Calculated properties

DFT (PBEsol) predicts that calcium copper silicide (CaCu2Si) (R-3m, rhombohedral) has a density of states within about 0.2 eV of the Fermi level of 0.343 states/eV per atom, a mean Fermi velocity of 6.884 10⁵ m/s, a shear modulus (Hill average) of 39.65 GPa, a Young's modulus (Hill average) of 100.9 GPa, an elastic constant C11 of 200.6 GPa and an elastic constant C12 of 57.80 GPa.
DFT (PBEsol) predicts that platinum gallium silicide (PtGaSi) (P4/nmm, tetragonal) has a density of states within about 0.2 eV of the Fermi level of 0.327 states/eV per atom, a Drude plasma energy (mean over directions) of 6.442 eV, a Drude plasma energy (in the basal plane) of 6.730 eV, a Drude plasma energy (along c) of 5.821 eV, a resistivity times mean free path, ρλ (mean over directions) of 11.64 10⁻¹⁶ Ω m² and a resistivity times mean free path, ρλ (in the basal plane) of 10.67 10⁻¹⁶ Ω m².
SCAN gives La2InGa3Al4 (Amm2) (+0.8% uniaxial strain along [001]) a density of states within about 0.2 eV of the Fermi level of 0.494 states/eV per atom.
optB88-vdW gives intermetallic Nb2Cu (Fmmm, orthorhombic) a density of states within about 0.2 eV of the Fermi level of 0.657 states/eV per atom and a mean Fermi velocity of 4.964 10⁵ m/s.
OFR2 gives ordered TaAl1.5In0.5 (Fmmm, orthorhombic) a density of states within about 0.2 eV of the Fermi level of 0.585 states/eV per atom.
r2SCAN meta-GGA predicts that intermetallic TaAgGa (P4/nmm, tetragonal) (on the lattice of VAgGa) has a density of states within about 0.2 eV of the Fermi level of 0.505 states/eV per atom, a Drude plasma energy (mean over directions) of 4.589 eV, a Drude plasma energy (in the basal plane) of 5.359 eV, a Drude plasma energy (along c) of 2.397 eV, a resistivity times mean free path, ρλ (mean over directions) of 12.79 10⁻¹⁶ Ω m² and a resistivity times mean free path, ρλ (in the basal plane) of 9.559 10⁻¹⁶ Ω m².
DFT (PBEsol) predicts that Ta2CrIr (P4/mmm) has a density of states within about 0.2 eV of the Fermi level of 0.688 states/eV per atom, a mean Fermi velocity of 3.878 10⁵ m/s, a shear modulus (Hill average) of 66.49 GPa, a Young's modulus (Hill average) of 184.0 GPa, an elastic constant C11 of 301.2 GPa and an elastic constant C12 of 234.8 GPa.
HSE06 hybrid DFT gives intermetallic Ta3CuAl2 (P2/m, monoclinic) a density of states within about 0.2 eV of the Fermi level of 0.390 states/eV per atom.
DFT-LDA gives Nb2CrMn (Fm-3m) a density of states within about 0.2 eV of the Fermi level of 0.792 states/eV per atom and a mean Fermi velocity of 4.057 10⁵ m/s.
OFR2 predicts that NiCu3Ag2 (P-3m1) (-1% uniaxial strain along [0001]) has a density of states within about 0.2 eV of the Fermi level of 0.465 states/eV per atom, an energy relative to the unstrained cell of 0.697 meV/atom and a uniaxial stress, positive in tension of -1.815 GPa.
r²SCAN+SOC gives iridium silicide (Ir2Si) (I4/mmm, tetragonal) (on the lattice of Pt2Si) a density of states within about 0.2 eV of the Fermi level of 0.815 states/eV per atom.
r2SCAN meta-GGA predicts that intermetallic Pd2AgSn (P4/mmm, tetragonal) (on the lattice of Au2AgSn) has a density of states within about 0.2 eV of the Fermi level of 0.374 states/eV per atom, a Drude plasma energy (mean over directions) of 5.831 eV, a Drude plasma energy (in the basal plane) of 6.462 eV, a Drude plasma energy (along c) of 4.299 eV, a resistivity times mean free path, ρλ (mean over directions) of 12.19 10⁻¹⁶ Ω m² and a resistivity times mean free path, ρλ (in the basal plane) of 10.02 10⁻¹⁶ Ω m².
DFT-LDA gives CuAl2-type NiTa2 a density of states within about 0.2 eV of the Fermi level of 1.028 states/eV per atom.
r2SCAN meta-GGA predicts that intermetallic BaAgSn (P4/nmm, tetragonal) has a density of states within about 0.2 eV of the Fermi level of 0.650 states/eV per atom, a Drude plasma energy (mean over directions) of 3.222 eV, a Drude plasma energy (in the basal plane) of 3.909 eV, a Drude plasma energy (along c) of 0.770 eV, a resistivity times mean free path, ρλ (mean over directions) of 22.79 10⁻¹⁶ Ω m² and a resistivity times mean free path, ρλ (in the basal plane) of 15.50 10⁻¹⁶ Ω m².
HSE06 hybrid DFT gives C3Ge5 (Cm, monoclinic) (+1% biaxial strain in the (001) plane) a density of states within about 0.2 eV of the Fermi level of 0.080 states/eV per atom, an energy relative to the unstrained cell of 2.154 meV/atom and a mean in-plane stress, positive in tension of 1.610 GPa.
DFT (PBEsol) gives CPb4Si3 (P3m1, trigonal) a density of states within about 0.2 eV of the Fermi level of 0.277 states/eV per atom, a shear modulus (Hill average) of 24.78 GPa, a Young's modulus (Hill average) of 64.13 GPa, an elastic constant C11 of 85.73 GPa, an elastic constant C12 of 38.45 GPa and an elastic constant C13 of 28.08 GPa.
r²SCAN+rVV10 gives V6Mo (R-3) (+3% biaxial strain in the (0001) plane, other dimensions held) a density of states within about 0.2 eV of the Fermi level of 1.480 states/eV per atom, an energy relative to the unstrained cell of 31.35 meV/atom and a mean in-plane stress, positive in tension of 11.62 GPa.
optB88-vdW gives intermetallic Mg2In (P-62m, hexagonal) (remark: doubtful) a density of states within about 0.2 eV of the Fermi level of 0.340 states/eV per atom.
HSE06 hybrid DFT predicts that nickel copper telluride (NiCuTe) (F-43m, cubic) (at 20 GPa) has a density of states within about 0.2 eV of the Fermi level of 0.323 states/eV per atom and a mean Fermi velocity of 9.331 10⁵ m/s.
optB88-vdW predicts that ordered AgZn0.5Cd0.5 (I-4m2, tetragonal) (on the lattice of Ag2ZnIn) has a density of states within about 0.2 eV of the Fermi level of 0.292 states/eV per atom and a mean Fermi velocity of 12.93 10⁵ m/s.
LDA+SOC predicts that BSe (P63mc, hexagonal) has a density of states within about 0.2 eV of the Fermi level of 0.373 states/eV per atom and a mean Fermi velocity of 6.248 10⁵ m/s.
DFT (PBEsol) gives C4NbSi2W (P3m1, trigonal) a density of states within about 0.2 eV of the Fermi level of 0.352 states/eV per atom, a shear modulus (Hill average) of 54.18 GPa, a Young's modulus (Hill average) of 150.3 GPa, an elastic constant C11 of 366.1 GPa, an elastic constant C12 of 125.1 GPa and an elastic constant C13 of 140.9 GPa.
DFT (PBEsol) gives intermetallic CoPt2Al4 (R-3m, rhombohedral) (+2.4% biaxial strain in the (0001) plane) a density of states within about 0.2 eV of the Fermi level of 0.199 states/eV per atom, an energy relative to the unstrained cell of 16.34 meV/atom and a mean in-plane stress, positive in tension of 7.332 GPa.
DFT (PBEsol) predicts that scandium tungsten oxide (ScWO4) (Cmmm, orthorhombic) (remark: doubtful) has a density of states within about 0.2 eV of the Fermi level of 0.338 states/eV per atom.